r2SCAN predicts that Ce2ReC2 in Pnma has a shear modulus G of 60.8 GPa, a tensile modulus of 154 GPa, a Poisson's coefficient ν of 0.26, a density of 9.37 g/cc, a bulk modulus −V(∂P/∂V) of 108 GPa and a universal elastic anisotropy index of 0.30.